Simulation summary

[ωB97M-V//r2SCAN+rVV10] BF3 adsorbed on α-cristobalite SiO2(101) with 4.9 single silanols per nm², coverage 0.61 per nm², intact (remark: the same calculation in r2SCAN+rVV10 missed its lab check): adsorption energy E_ads (negative = exothermic) = -0.65 eV